{"compound": "HfZrO4", "space_group": "P21", "system": "Ag on Hf's site, an ordered alloy", "method": "r2SCAN with HSE06 band edges", "remark": "less sure for a partly filled d or f shell; the host's gap may be too narrow", "E(-2/-3) - E_VBM [eV]": 2.98, "E_CBM - E(-2/-3) [eV]": 2.72}